{"formula": "Ti3Sn2O10", "sg": "Cmm2, orthorhombic", "case": "free carriers (electrons)", "xc": "HSE06+SOC", "Seebeck coefficient at room temperature and a carrier concentration of 1e+18 cm⁻³ [μV/K]": -504, "Seebeck coefficient at room temperature and a carrier concentration of 1e+19 cm⁻³ [μV/K]": -308, "Seebeck coefficient at room temperature and a carrier concentration of 1e+20 cm⁻³ [μV/K]": -132, "Seebeck coefficient at room temperature and a carrier concentration of 1e+21 cm⁻³ [μV/K]": -43}
{"formula": "Ca2NCl", "sg": "R-3m, rhombohedral", "case": "valence-band holes", "xc": "HSE06+SOC", "remark": "The holes are so heavy that they may hop rather than move in bands, which the calculation assumes", "Seebeck coefficient at room temperature and a carrier concentration of 1e+18 cm⁻³ [μV/K]": 864, "Seebeck coefficient at room temperature and a carrier concentration of 1e+19 cm⁻³ [μV/K]": 666, "Seebeck coefficient at room temperature and a carrier concentration of 1e+20 cm⁻³ [μV/K]": 468, "Seebeck coefficient at room temperature and a carrier concentration of 1e+21 cm⁻³ [μV/K]": 268}
{"formula": "IrSb3", "sg": "Im-3, cubic", "case": "free carriers (electrons)", "xc": "r²SCAN+SOC", "remark": "The undoped crystal's own electrons and holes change the coefficient by 10 μV/K or more up to 10¹⁸ per cm³ at 600 K and up to 10¹⁹ at 900 K, and the second set's often at heavier doping and lower temperature too. Those values, of which some even have their sign reversed, hang on the gap, and on giving electrons and holes the same relaxation time. HSE06 gives these bands a gap of 0.70 eV", "Seebeck coefficient at room temperature and a carrier concentration of 1e+18 cm⁻³ [μV/K]": -348, "Seebeck coefficient at room temperature and a carrier concentration of 1e+19 cm⁻³ [μV/K]": -172, "Seebeck coefficient at room temperature and a carrier concentration of 1e+20 cm⁻³ [μV/K]": -82, "Seebeck coefficient at room temperature and a carrier concentration of 1e+21 cm⁻³ [μV/K]": -58}
{"formula": "K3NaP2O6F2", "sg": "P-3m1", "case": "electrons", "xc": "HSE06+SOC", "Seebeck coefficient at room temperature and a carrier concentration of 1e+18 cm⁻³ [μV/K]": -410, "Seebeck coefficient at room temperature and a carrier concentration of 1e+19 cm⁻³ [μV/K]": -219, "Seebeck coefficient at room temperature and a carrier concentration of 1e+20 cm⁻³ [μV/K]": -71}
{"formula": "K2PdP2", "sg": "Cmcm", "case": "electrons", "xc": "HSE06+SOC", "Seebeck coefficient at room temperature and a carrier concentration of 1e+18 cm⁻³ [μV/K]": -705, "Seebeck coefficient at room temperature and a carrier concentration of 1e+19 cm⁻³ [μV/K]": -507, "Seebeck coefficient at room temperature and a carrier concentration of 1e+20 cm⁻³ [μV/K]": -311, "Seebeck coefficient at room temperature and a carrier concentration of 1e+21 cm⁻³ [μV/K]": -132}
{"formula": "Ba2SrSnS4", "sg": "Imma, orthorhombic", "case": "valence-band holes", "xc": "HSE06+SOC", "Seebeck coefficient at room temperature and a carrier concentration of 1e+18 cm⁻³ [μV/K]": 619, "Seebeck coefficient at room temperature and a carrier concentration of 1e+19 cm⁻³ [μV/K]": 421, "Seebeck coefficient at room temperature and a carrier concentration of 1e+20 cm⁻³ [μV/K]": 234, "Seebeck coefficient at room temperature and a carrier concentration of 1e+21 cm⁻³ [μV/K]": 92}
{"formula": "PdPtS2", "sg": "Pmmm", "case": "electrons", "xc": "HSE06+SOC", "Seebeck coefficient at room temperature and a carrier concentration of 1e+18 cm⁻³ [μV/K]": -421, "Seebeck coefficient at room temperature and a carrier concentration of 1e+19 cm⁻³ [μV/K]": -233, "Seebeck coefficient at room temperature and a carrier concentration of 1e+20 cm⁻³ [μV/K]": -105, "Seebeck coefficient at room temperature and a carrier concentration of 1e+21 cm⁻³ [μV/K]": -35}
{"formula": "Ba2TeO5", "sg": "C2/c, monoclinic", "case": "free carriers (electrons)", "xc": "HSE06+SOC", "Seebeck coefficient at room temperature and a carrier concentration of 1e+18 cm⁻³ [μV/K]": -412, "Seebeck coefficient at room temperature and a carrier concentration of 1e+19 cm⁻³ [μV/K]": -221, "Seebeck coefficient at room temperature and a carrier concentration of 1e+20 cm⁻³ [μV/K]": -74, "Seebeck coefficient at room temperature and a carrier concentration of 1e+21 cm⁻³ [μV/K]": -19}
{"formula": "PdSeO3", "sg": "C2/m, monoclinic", "case": "free carriers (electrons)", "xc": "r²SCAN+SOC", "remark": "The undoped crystal's own electrons and holes change the coefficient by 10 μV/K or more up to 10¹⁸ per cm³ at 600 K and up to 10¹⁹ at 900 K, and the second set's often at heavier doping and lower temperature too. Those values hang on the gap, and on giving electrons and holes the same relaxation time. r2SCAN usually makes a gap too narrow. HSE06 gives these bands a gap of 2.18 eV", "Seebeck coefficient at room temperature and a carrier concentration of 1e+18 cm⁻³ [μV/K]": -566, "Seebeck coefficient at room temperature and a carrier concentration of 1e+19 cm⁻³ [μV/K]": -369, "Seebeck coefficient at room temperature and a carrier concentration of 1e+20 cm⁻³ [μV/K]": -180, "Seebeck coefficient at room temperature and a carrier concentration of 1e+21 cm⁻³ [μV/K]": -41}
{"formula": "Ba3Te2S", "sg": "P-3m1, trigonal", "case": "free carriers (electrons)", "xc": "HSE06+SOC", "Seebeck coefficient at room temperature and a carrier concentration of 1e+18 cm⁻³ [μV/K]": -491, "Seebeck coefficient at room temperature and a carrier concentration of 1e+19 cm⁻³ [μV/K]": -296, "Seebeck coefficient at room temperature and a carrier concentration of 1e+20 cm⁻³ [μV/K]": -121, "Seebeck coefficient at room temperature and a carrier concentration of 1e+21 cm⁻³ [μV/K]": -29}
{"formula": "KAlAs2O7", "sg": "P-1, triclinic", "case": "valence-band holes", "xc": "r²SCAN+SOC", "remark": "The holes are so heavy that they may hop rather than move in bands, which the calculation assumes", "Seebeck coefficient at room temperature and a carrier concentration of 1e+18 cm⁻³ [μV/K]": 714, "Seebeck coefficient at room temperature and a carrier concentration of 1e+19 cm⁻³ [μV/K]": 515, "Seebeck coefficient at room temperature and a carrier concentration of 1e+20 cm⁻³ [μV/K]": 318, "Seebeck coefficient at room temperature and a carrier concentration of 1e+21 cm⁻³ [μV/K]": 128}
{"formula": "SbO2F", "sg": "Cc, monoclinic", "case": "valence-band holes", "xc": "r²SCAN+SOC", "remark": "The holes are so heavy that they may hop rather than move in bands, which the calculation assumes", "Seebeck coefficient at room temperature and a carrier concentration of 1e+18 cm⁻³ [μV/K]": 768, "Seebeck coefficient at room temperature and a carrier concentration of 1e+19 cm⁻³ [μV/K]": 569, "Seebeck coefficient at room temperature and a carrier concentration of 1e+20 cm⁻³ [μV/K]": 373, "Seebeck coefficient at room temperature and a carrier concentration of 1e+21 cm⁻³ [μV/K]": 192}
{"formula": "BaAgP", "sg": "P63/mmc", "case": "electrons", "xc": "r²SCAN+SOC", "remark": "The undoped crystal's own electrons and holes change the coefficient by 10 μV/K or more up to 10¹⁹ per cm³ at 600 K and up to 10²⁰ at 900 K, and the second set's often at heavier doping and lower temperature too. Those values, of which some even have their sign reversed, hang on the gap, and on giving electrons and holes the same relaxation time. r2SCAN usually makes a gap too narrow. HSE06 gives these bands a gap of 0.74 eV", "Seebeck coefficient at room temperature and a carrier concentration of 1e+18 cm⁻³ [μV/K]": -507, "Seebeck coefficient at room temperature and a carrier concentration of 1e+19 cm⁻³ [μV/K]": -312, "Seebeck coefficient at room temperature and a carrier concentration of 1e+20 cm⁻³ [μV/K]": -140, "Seebeck coefficient at room temperature and a carrier concentration of 1e+21 cm⁻³ [μV/K]": -61}
{"formula": "Sr3AlHO4", "sg": "I4/mcm, tetragonal", "case": "free carriers (electrons)", "xc": "r²SCAN+SOC", "Seebeck coefficient at room temperature and a carrier concentration of 1e+18 cm⁻³ [μV/K]": -617, "Seebeck coefficient at room temperature and a carrier concentration of 1e+19 cm⁻³ [μV/K]": -421, "Seebeck coefficient at room temperature and a carrier concentration of 1e+20 cm⁻³ [μV/K]": -239, "Seebeck coefficient at room temperature and a carrier concentration of 1e+21 cm⁻³ [μV/K]": -105}
{"formula": "Tl2CO3", "sg": "C2/m, monoclinic", "case": "free carriers (electrons)", "xc": "HSE06+SOC", "Seebeck coefficient at room temperature and a carrier concentration of 1e+18 cm⁻³ [μV/K]": -490, "Seebeck coefficient at room temperature and a carrier concentration of 1e+19 cm⁻³ [μV/K]": -295, "Seebeck coefficient at room temperature and a carrier concentration of 1e+20 cm⁻³ [μV/K]": -122, "Seebeck coefficient at room temperature and a carrier concentration of 1e+21 cm⁻³ [μV/K]": -38}
{"formula": "BaCaZr2O6", "sg": "Imm2, orthorhombic", "case": "valence-band holes", "xc": "r²SCAN+SOC", "Seebeck coefficient at room temperature and a carrier concentration of 1e+18 cm⁻³ [μV/K]": 722, "Seebeck coefficient at room temperature and a carrier concentration of 1e+19 cm⁻³ [μV/K]": 524, "Seebeck coefficient at room temperature and a carrier concentration of 1e+20 cm⁻³ [μV/K]": 329, "Seebeck coefficient at room temperature and a carrier concentration of 1e+21 cm⁻³ [μV/K]": 150}